[OFR2] TiMo5PtAl [Pmm2] (remark: doubtful: the average over energy may be far from the value at the Fermi level itself, and can even change the other way): DOS near E_F (about ±0.4 eV) = 0.954 states/eV per atom
[DFT (r2SCAN)] tetragonal Cu2CoBr4 [I-42m], (101) face, 14.8 Å thick: largest on-site spin moment = 2.474 μB
[hybrid DFT (HSE06)] monoclinic Ag2CuAl4 [Cm]: V/N = 15.9 Å^3/atom
[mBEEF] orthorhombic RuCrO4 [Cmmm], (010) face, 9.6 Å thick (remark: doubtful): DOS near E_F (about ±0.2 eV) = 0.383 states/eV per atom, spin polarization near the Fermi level = 60.52 %, largest on-site spin moment = 2.498 μB
[DFT (r2SCAN)] Sc6RhAs2 [P-62m], (10-10) surface, 19.0 Å film: DOS near E_F (about ±0.2 eV) = 1.085 states/eV per atom
[DFT (r2SCAN)] orthorhombic BeZnSe2 [Pmn2_1], (110) face, 10.2 Å thick: computed lowest direct band-gap energy E_dir = 2.201 eV
[HISS] rhombohedral SrPdF6 [R-3m], (11-20) face, 3.6 Å thick: computed energy gap = 5.55 eV
[hybrid DFT (HSE06)] monoclinic ordered Pb4Se1.5S1.5 [C2/m] (remark: doubtful: the cell and its end members may not have kept one structure): energy relative to the composition-weighted average of Pb4S3 and Pb4Se3 in their R-3m forms = 3.793 meV/atom